crystal; symmetry; method; computed band gap [eV]
monoclinic calcium monoaluminate; P2_1; r2SCAN; 4.99